First-principles data

At the PBEsol + Landauer transport level, fcc Cu bicrystal with an asymmetric 52.2° Σ75 boundary (3 -4 0)∥(2 -11 10) and interstitial N at the boundary (rank 12 among 90 sites, lowest MLIP energy first, solute density 1.04 nm⁻²) (remark: the same calculation in r2SCAN missed its lab check on pure metals' clean boundaries) shows an added area-specific resistance vs. the undoped boundary of 0.141 fΩ m², a specific resistance (resistance × area) of 0.337 fΩ m², a mean probability of electron backscattering at the interface of 28.2 % and a Landauer G/A of 0.8389 ×10¹⁵ S/m².
At the PBEsol + Landauer transport level, hydrogen occupying interstitial sites at the (110) twin boundary of MnP-structured NiSi (solute coverage 2.94 atoms/nm²) (remark: the same calculation in r2SCAN missed its lab check on pure metals' clean boundaries) shows an added area-specific resistance vs. the undoped boundary of 0.030 fΩ m², a specific resistance (resistance × area) of 1.18 fΩ m², a mean probability of electron backscattering at the interface of 42.1 % and a Landauer G/A of 0.3571 ×10¹⁵ S/m².
At the PBEsol + Landauer transport level, Σ3 (111)[1-10] symmetric tilt grain boundary of CsCl-structured NiAl with H in interstitial sites (solute coverage 7.04 atoms/nm²) (remark: the same calculation in r2SCAN missed its lab check on pure metals' clean boundaries; may not be converged) shows an added area-specific resistance vs. the undoped boundary of 0.078 fΩ m², a specific resistance (resistance × area) of 0.757 fΩ m², a mean probability of electron backscattering at the interface of 45.1 % and a Landauer G/A of 0.5953 ×10¹⁵ S/m².
At the r2SCAN + Landauer transport level, Ta at the Σ5 (210)[001] symmetric tilt grain boundary of Rh (fcc) (substitutional solute on the Rh site, 1.24 atoms nm⁻²) (remark: this method missed its lab check on pure metals' clean boundaries; may not be converged) shows an added area-specific resistance vs. the undoped boundary of 0.060 fΩ m², a specific resistance (resistance × area) of 0.368 fΩ m², a mean probability of electron backscattering at the interface of 46.5 % and a Landauer G/A of 1.262 ×10¹⁵ S/m².
At the LAK + Landauer transport level, Si at the Σ13 (510) symmetric tilt boundary with a [001] tilt axis in bcc molybdenum (interstitial solute, N/A = 3.95 nm⁻²) (remark: the same calculation in r2SCAN missed its lab check on pure metals' clean boundaries; may not be converged) shows an added area-specific resistance vs. the undoped boundary of 0.308 fΩ m², a specific resistance (resistance × area) of 0.933 fΩ m², a mean probability of electron backscattering at the interface of 52.7 % and a Landauer G/A of 0.5649 ×10¹⁵ S/m².
According to PBEsol + Landauer transport, B at the Σ7 (21-30)[0001] STGB in hcp Ru (interstitial solute, N/A = 3.28 nm⁻²) (remark: the same calculation in r2SCAN missed its lab check on pure metals' clean boundaries; the solute changed the boundary's structure; may not be converged) has an added area-specific resistance vs. the undoped boundary of 0.158 fΩ m², a specific resistance (resistance × area) of 0.738 fΩ m², a mean probability of electron backscattering at the interface of 51.8 % and a Landauer G/A of 0.7023 ×10¹⁵ S/m².
According to r2SCAN + Landauer transport, substitutional Mg on Ru sites at the Σ3 (112)[1-10] STGB in CsCl-structured RuAl (solute coverage 4.59 atoms/nm²) (remark: this method missed its lab check on pure metals' clean boundaries; the solute changed the boundary's structure; may not be converged) has an added area-specific resistance vs. the undoped boundary of 1.17 fΩ m², a specific resistance (resistance × area) of 1.82 fΩ m², a mean probability of electron backscattering at the interface of 71.3 % and a Landauer G/A of 0.3919 ×10¹⁵ S/m².
According to LAK + Landauer transport, Sn substitutionals on Ti sites at the (011) TB in C54 TiSi2 (3.53 solutes/nm², a < b < c setting) (remark: the same calculation in r2SCAN missed its lab check on pure metals' clean boundaries; may not be converged) has an added area-specific resistance vs. the undoped boundary of 1.34 fΩ m², a specific resistance (resistance × area) of 2.15 fΩ m², a mean probability of electron backscattering at the interface of 57.0 % and a Landauer G/A of 0.2647 ×10¹⁵ S/m².
According to PBEsol + Landauer transport, Cl at the Σ5 (310)[001] symmetric tilt grain boundary of Ir (fcc) (substitutional solute on the Ir site, 4.28 atoms nm⁻²) (remark: the same calculation in r2SCAN missed its lab check on pure metals' clean boundaries; the solute changed the boundary's structure; the functionals differ widely on the added resistance; may not be converged) has an added area-specific resistance vs. the undoped boundary of 0.127 fΩ m², a specific resistance (resistance × area) of 0.911 fΩ m², a mean probability of electron backscattering at the interface of 65.2 % and a Landauer G/A of 0.7156 ×10¹⁵ S/m².
At the LAK + Landauer transport level, interstitial H at the Σ11 (113)[1-10] symmetric tilt grain boundary in fluorite CoSi2 (solute coverage 2.13 atoms/nm²) (remark: the same calculation in r2SCAN missed its lab check on pure metals' clean boundaries) shows an added area-specific resistance vs. the undoped boundary of 0.51 fΩ m², a specific resistance (resistance × area) of 2.56 fΩ m², a mean probability of electron backscattering at the interface of 67.1 % and a Landauer G/A of 0.2623 ×10¹⁵ S/m².
According to LAK + Landauer transport, Ni substituting for Mo at the (112)[1-10] symmetric tilt grain boundary in C11b MoSi2 (2.44 solute atoms per nm²) (remark: the same calculation in r2SCAN missed its lab check on pure metals' clean boundaries; may not be converged; sensitive to the cell, as the crystal has few channels) has an added area-specific resistance vs. the undoped boundary of 23.1 fΩ m², a specific resistance (resistance × area) of 39.5 fΩ m², a mean probability of electron backscattering at the interface of 82.1 % and a Landauer G/A of 0.02081 ×10¹⁵ S/m².